Calculated properties

- Mg in place of Ga paired with Hf in place of Ga at the 180° domain wall on (10-10) in wurtzite GaN, the zigzag inversion boundary IDB*, charge 0, defect at (0.333, 0.667, 0) and (-0.333, 0.333, -0.5) of the non-polar parent's cell, one defect per 99 Å² of wall: r²SCAN+rVV10 shortest Mg bond length at the most stable site at the domain wall 2.02 Å, Bader charge on Mg at the lowest-energy domain-wall site 1.69 e, shortest Hf bond length at the most stable site at the domain wall 2.00 Å, Bader charge on Hf at the lowest-energy domain-wall site 2.34 e, shortest bond length of Mg in the energetically favored domain 2.02 Å, Bader charge on Mg in the energetically favored domain 1.69 e
- pristine W(110), reaction [CH3S]* + MoCl5 → Cl* + [CH3S]MoCl4 at a full inhibitor layer of methanethiol (bound by MeSH → CH3S* + ½ H2; 8.1 per nm²), less one molecule per cell,, at a gas pressure of 10 Pa, in a 1.48 nm² simulation cell: transition-state theory on rev-vdW-DF2//r²SCAN+rVV10 (remark: not checked against measurements; each molecule is taken to wait as the bound ion; from a constrained structure, not a true saddle; the adsorbed precursor is ionized, so this holds only at about one per cell; the products lie above the transition state; the reference layer relaxed to a lower form; with estimated vibrations) Arrhenius activation energy of the surface reaction starting from the adsorbed state at 400 °C 1.53 eV, log10 of the first-order rate constant for reaction of the adsorbed species, in s⁻¹, at 400 °C -0.1
- low-density amorphous InGaZnO$_{4}$ (4.75 g/cm³), In atom (bonded to 5 O; to 4 O without the defect; 2.65 Å from the defect) at interstitial H (charge -1; as a hydroxyl; nearest metals Zn at 2.4 Å, In at 2.7 Å, In at 2.8 Å, Zn at 2.9 Å and In at 2.9 Å): r2SCAN (remark: not checked against measurements; a learned potential made the glass; metals trap two of the electrons, and in HSE06 such forms are almost never as stable as charge +1; includes a lasting rearrangement of the glass; without the cell's charged background, about 0.2 eV higher per unit of positive charge; with the core hole its sign may differ) initial-state In 1s core-level binding energy shift relative to the In average in the defect-free film 0.00 eV, initial-state In 1s core-level shift (CLS) from the same atom's binding energy in the pristine structure -0.22 eV
- the gas-phase dissociation Sb(vinyl)3 → Sb(vinyl)2 + C2H3: ωB97M-V//ωB97X-D3(BJ) (remark: not checked against measurements) BDE(0 K) 2.70 eV
- an isolated pair of neutral C and Sn atoms, lowest electronic state found, head-on collision, by centre-of-mass energy: scalar-relativistic LDA (remark: not checked against measurements) classical turning point at 1000 eV 0.4243 Å, classical turning point at 3000 eV 0.2709 Å
- H$_{2}$O adsorbed on an α-cristobalite SiO$_{2}$(101) slab carrying 4.9 F per nm², adsorbed without dissociation, 0.61/nm²: RPA+rSE@PBEsol//r²SCAN+rVV10 (remark: not checked against measurements) E$_{ad}$ (negative values indicate attraction to the surface) -0.31 eV
- diamond(111) with 1 ML of H (one on each surface C atom), band of the symmetric C-H stretch of CH3 bonded to Si (3 modes per cell) at the reacting site after the step C-H* + SiMe3(NMe2) → C-SiMe3* + HNMe2, slab model with a cell area of 0.9 nm²: rev-vdW-DF2 (remark: the product may have lower forms) d$_{avg}$ of the bonds involved in the stretching mode 1.104 Å
- amorphous Al$_{2}$O$_{3}$ with 7.2 OH/nm², reaction O-H* + PCl3 → O-PCl2* + HCl, at a gas pressure of 10 Pa, in a 1.11 nm² simulation cell: transition-state theory on ωB97M-V//r²SCAN+rVV10 (remark: r2SCAN+rVV10 missed its lab check on sticking probabilities; a lower path may exist; one patch of a glass that a learned potential made; other bonds change too; the slab has a lower form) base-10 logarithm of the reverse rate coefficient in s⁻¹ at 250 °C -7.3, log10 of the reaction probability at 250 °C -7.4
- Ir (space group Fm-3m), H trapped at a vacancy: r²SCAN+rVV10 on rescaled r²SCAN geometries (remark: not checked against measurements) base-10 logarithm of the number of vacancies per host atom needed to bind half of the hydrogen atoms at 100 °C -13.1, base-10 logarithm of the number of vacancies per host atom needed to bind half of the hydrogen atoms at 400 °C -7.4, base-10 logarithm of the number of vacancies per host atom needed to bind half of the hydrogen atoms at 800 °C -4.7
- calcium–hafnium neutral-atom pair in isolation, state: lowest found, ratio: interaction energy / unscreened nuclear repulsion energy: scalar-relativistic r²SCAN (remark: not checked against measurements; lacks spin-orbit coupling, which matters here) screening function of the repulsive pair potential at 1 Å 0.00674, screening function of the repulsive pair potential at 1.1 Å 0.00482, screening function of the repulsive pair potential at 1.2 Å 0.00346, screening function of the repulsive pair potential at 1.3 Å 0.00249, screening function of the repulsive pair potential at 1.4 Å 0.00179, screening function of the repulsive pair potential at 1.5 Å 0.00127
- polar orthorhombic (Pca21) Hf0.5Zr0.5O2 with Gd on 6.25% of the cation sites and compensating vacancies on 1.56% of the O sites, (001) film at +1% biaxial strain, one quasi-random Hf15Zr15Gd2O63 cell, uniform polarization reversal with the polar and spacer layers swapping roles: PBEsol (remark: the same calculation in r2SCAN+rVV10 missed its lab check; real films switch at far lower fields) theoretical intrinsic coercivity from the steepest slope of the polarization-reversal path, forward 17.7 MV/cm, homogeneous-switching coercive field from the path's steepest slope, backward 23.9 MV/cm
- bond scission of adsorbed CH$_{2}$C(O)CHC(C)O that gives CH$_{2}$C(O)CC(C)O* and H* on molybdenum (321): rev-vdW-DF2 (remark: this method missed its lab check) activation barrier relative to the adsorbed reactant 1.07 eV
- the aqueous cleavage of the B-N bond of B(OH)2-NHSiH3 (a cluster model of SiBN) by HF2⁻, 3 further explicit waters, etchant at 1 mol/L, associative path: ωB97M-V/C-PCM//B3LYP-D4 (remark: this method missed its lab check; the change with temperature is unreliable) common logarithm of the transition-state theory (TST) rate per bond per second in 1 molar etchant at 80 °C 0.9
- gaseous CH2C≡CH, name: propargyl radical: CCSD(T)//ωB97X-D3(BJ) adiabatic ionization potential 8.66 eV, adiabatic electron affinity E$_{ea}$ 0.90 eV
- reaction Zr(N(CH3)2)2(Cp)* → Zr(N(CH3)2)(Cp)* + N(CH3)2* on Si-terminated ZrSi2(021) (axes c < a < b): RPBE//rev-vdW-DF2 (remark: the barrier may be far too high, as the path may not begin at the reactant's lowest pose; the top lies below the separated reactants or products) activation barrier relative to the adsorbed reactant -0.01 eV
- InP, Cr at an interstitial site ($\mathrm{Cr_{i}}$): DD-RSH-CAM shortest Cr–P separation, defect charge +2 2.48 Å, shortest Cr–P separation, defect charge +1 2.56 Å
- interstitial H in the near-interface region of the Al$_{2}$O$_{3}$/GaN(0001) system, Ga-face (0001) GaN against a-Al$_{2}$O$_{3}$, interface 1, 5.1 Å into the amorphous side, neighbours 1 O (charge +1) or 1 Al (charge -1): HSE06 (remark: one site in one model; includes a wider rearrangement of the stack; this method missed its lab check) thermodynamic charge transition level ε(+1/-1) referenced to the GaN valence band maximum 3.14 eV, distance below the GaN CBM of the Fermi level at which charge states +1 and -1 have equal formation energy 0.07 eV, +1/-1 CTL referenced to the VBM of amorphous Al$_{2}$O$_{3}$ 4.09 eV, CTL (+1/-1) depth below the a-Al$_{2}$O$_{3}$ CBM 1.34 eV
- Al adatom on a free-standing 1T-HfSe$_{2}$ monolayer with a nearest-neighbour Se divacancy across the layer, one vacancy in the top and one in the bottom face: r²SCAN+rVV10 (remark: not checked against measurements; the empty opening is metastable) through-plane migration barrier across the sheet from the landing site 0.56 eV
- missing O atom near the interface of a HfO$_{2}$ film on Si(001), HfO$_{2}$ on the top face of Si(001), site bonded to 4 Hf in the amorphous HfO$_{2}$, 3.8 Å from interface 1: r2SCAN (remark: one site in one model; shallow levels aren't counted; a lower structure may be missing) Fermi-level-independent charge state within the band gap of Si 2 e
- Si-N bond scission by aqueous HCl in Si(NHSiH$_{3}$)$_{3}$-NH$_{2}$ (a model cluster for Si3N4), associative reaction path, 1 M etchant as a preformed complex, 3 added explicit waters: r²SCAN-D4/SMD//B3LYP-D4 (remark: this method missed its lab check; the change with temperature is unreliable; ωB97M-V's Si-N barriers are far below those from measured etch rates) decadic logarithm of the Eyring–Polanyi rate per bond in s⁻¹ at 80 °C with the pre-formed etchant complex at 1 mol dm⁻³ 3.7
- Rh(CH$_{2}$CHCH$_{2}$)(CO)$_{2}$ adsorbed on the Rh (111) facet: rev-vdW-DF2 (remark: this method missed its lab check) adsorption energy, with more negative values meaning stronger binding -3.27 eV, E$_{f}$ (vs. Rh(s), CH$_{4}$(g), H$_{2}$O(g), H$_{2}$(g)) 4.41 eV
- AlN, O at an interstitial site ($\mathrm{O_{i}}$), charge -1, spin 1/2, about Cs symmetry, nucleus: Al with 1 O at 1.73 Å and 3 N at 1.88 Å, 3.14 Å from the atom with the most spin: PBEsol on HSE06 geometries (remark: this charge is never the stable one; the isotropic part lacks core polarization) isotropic hyperfine parameter a for ²⁷Al -7.49 MHz, axial part b of the aluminum-27 hyperfine interaction (A∥ = A$_{iso}$ + 2b) 1.12 MHz
- the gas-phase reaction SiPh(OMe)3 → SiPh(OMe)2 + OMe: ωB97M(2)//PBE0-D3(BJ) (remark: not checked against measurements) bond-breaking enthalpy at 298 K 514.1 kJ mol⁻¹
- gas-phase reaction Pt(Me-amd)2 + H2O → Pt(OH)(Me-amd) + HMe-amd, Me-amd: N,N'-dimethylacetamidinato: transition-state theory on ωB97M-V//PBE0-D3(BJ) (remark: not checked against measurements; the saddle lies below the separated products; the barrier from the reactants' complex may be much higher) log10(k′/s⁻¹), with k′ the pseudo-first-order rate constant at 100 Pa co-reactant and 200 °C -6.9, log10(k′/s⁻¹), with k′ the pseudo-first-order rate constant at 100 Pa co-reactant and 300 °C -4.0, log10(k′/s⁻¹), with k′ the pseudo-first-order rate constant at 100 Pa co-reactant and 400 °C -2.9
- gas-phase dissociation Ru(Me-amd)⁻ → Ru⁻ + Me-amd, Me-amd: N,N'-dimethylacetamidinato: ωB97M-V//ωB97X-D3(BJ) (remark: not checked against measurements; an atom's spin-orbit lowering may be too small) dissociation energy D_0 2.48 eV
- InGaZnO$_{4}$ (R3m) containing 1.4×10²¹ cm⁻³ of Al_Zn defects (11.1% of Zn sites), host crystal with unmixed Ga and Zn layers at its undoped r2SCAN lattice constants, regularly spaced neutral dopants, without spin-orbit effects: HSE06 on r²SCAN geometries (remark: not checked against measurements) Fermi energy referenced to the CBM (RBA, dopant-free host, same electron density) 1.329 eV, rigid-band DOS at E$_{F}$ of the host at the same n-type carrier concentration 2e+21 per eV per cm³
- GaF$_{3}$ + Si$_{2}$H$_{6}$ → Ga(SiH$_{3}$)F$_{2}$ + SiH$_{3}$F (silylation, gas phase): transition-state theory with Eckart tunneling on PBE0-D3(BJ)//ωB97X-D3(BJ) (remark: not checked against measurements) common logarithm of the high-pressure limiting rate coefficient in cm³ molecule⁻¹ s⁻¹ at 100 °C -18.4, common logarithm of the high-pressure limiting rate coefficient in cm³ molecule⁻¹ s⁻¹ at 200 °C -17.5, common logarithm of the high-pressure limiting rate coefficient in cm³ molecule⁻¹ s⁻¹ at 300 °C -16.9, common logarithm of the high-pressure limiting rate coefficient in cm³ molecule⁻¹ s⁻¹ at 400 °C -16.4
- hydrogen-terminated Si(001)-2×1 surface, in-plane strain −3.0% (positive = tensile), reaction H(g) + H* → H2(g) (abstraction by a radical) at a surface Si atom, 2.22 nm² simulation cell: HSE06-D3(BJ)//r²SCAN+rVV10 with a CCSD(T) cluster correction (remark: r2SCAN+rVV10 missed its lab check on barriers; no saddle was found) overall activation energy, largest rise from any state to a later one, with desorption included 0.05 eV
- gas-phase protolysis CoCp2 + N2H4 → Co(NH2NH)Cp + CpH: PW6B95-D3(BJ)//ωB97X-D3(BJ) (remark: the same calculation in ωB97M-V missed its lab check on transition metals' reaction enthalpies) enthalpy change from reactants to products at 298 K 102.5 kJ mol⁻¹
- P-doped silica glass (PSG, atomic P/Si = 1/8, Si$_{32}$P$_{4}$O$_{74}$ supercell), reaction P-O + NH3 → P-NH2 + H-O of one molecule with one P-O bond, local geometry of one site selected for a low transition state: P–O 1.59 Å, P–O–P 132°, 4 O nearest neighbours at the attacked P, 2 P at the leaving O: PBE0-D3(BJ) on r²SCAN+rVV10 geometries (remark: the glass is a bond-switching model; the highest of 2 saddles; a higher saddle may lie on the way) computed E$_{g}$ (Γ point, TS) 6.96 eV
- MnP-type NiSi(010) with a thin Ru capping layer generated by the melt-quench method, 30×10¹⁴ atoms/cm² in the layer, 2-sample average, 114 Å² lateral cell: r2SCAN (remark: a learned potential made the layer) mean Ni-Ru bond length at the interface with the substrate, added-atom bonds only 2.73 Å, mean Si-Ru bond length at the interface with the substrate, added-atom bonds only 2.50 Å
- O at the symmetric [1$\bar{1}$00] tilt grain boundary with (11$\bar{2}$4) boundary plane in hcp Ru, ground-state solute position, one solute per 0.65 nm² of boundary: r2SCAN shortest O-Ru distance from the solute 1.94 Å, q$_{Bader}$ of the O solute -0.99 e, V$_{Vor}$(O solute) 10.8 Å^3